First-principles data

We ran r2SCAN meta-GGA on NaMoO₂ (R3̄m) and found that its bulk modulus is 134 GPa.
When MnPdAl₂ (I4/mmm) is calculated with r2SCAN meta-GGA, the largest atomic moment is 3.31 μB, the magnetisation is 0.00 T, the size of the spin polarisation at Fermi level is 0.00 % and the lead of parallel spins over the best other order is -132 meV per magnetic atom.